DFT results

Compound  Space group  measured  Theory  Calculated band gap with spin-orbit coupling [eV]
LaNi$_{2}$SbSn  P4/nmm  -  HSE06  0.00
HgSb$_{2}$  Cmcm  -  r2SCAN+rVV10  0.00
C$_{2}$Nb$_{4}$PSn  P$\bar{6}$m2  -  r2SCAN  0.00
Mo$_{3}$S$_{2}$Se$_{4}$Te$_{2}$W  P3m1  -  HSE06  0.00
Al$_{2}$La$_{3}$Sn$_{3}$  Cmcm  -  r2SCAN  0.00
AlSnSr$_{2}$Te$_{5}$  Cmc2$_{1}$  -  r2SCAN+rVV10  0.00
AuITe$_{2}$  Pmma  -  HSE06  0.00
B$_{2}$N$_{4}$Sr$_{3}$  Pm$\bar{3}$m  -  HSE06  3.02
As$_{4}$PaPu$_{2}$Th  P2/m  -  r2SCAN+rVV10  0.00
AsPt$_{5}$Sc  P4/mmm  -  HSE06  0.00
Cr$_{2}$MnSe$_{6}$Tl$_{2}$  C2/m  -  r2SCAN  0.00
BiGaPt$_{6}$  P4/mmm  -  HSE06  0.00
Ca4PtZn3  Pmm2  -  r2SCAN  0.00
La2TiAu3Al4  P-4m2  -  r2SCAN  0.00
NTaTi$_{3}$  C2/m  -  r2SCAN  0.00
Ir$_{3}$Y  R$\bar{3}$m  band gap 0 eV (a metal, no gap)  r2SCAN  0.00
Au$_{4}$Sn$_{7}$Sr$_{3}$  C2/m  -  r2SCAN  0.00
Bi$_{3}$Rh$_{9}$Si$_{2}$Y$_{3}$  P$\bar{6}$2m  -  r2SCAN  0.00
Al$_{2}$InS$_{6}$Sn  C2/c  -  HSE06  0.00
Mo$_{3}$Nb$_{3}$SiSn  R3  -  r2SCAN  0.00
AgSe$_{4}$SnTe  Imma  -  HSE06  0.00
Ra3Mn2IrO9  R-3m  -  r2SCAN+U  0.00
Ti3Sb  Pm-3m  Ti3Sb (A15, Pm-3n): band gap 0 eV (a metal, no gap)  r2SCAN  0.00
Ag$_{2}$Au$_{3}$Ba$_{3}$  Cmcm  -  r2SCAN  0.00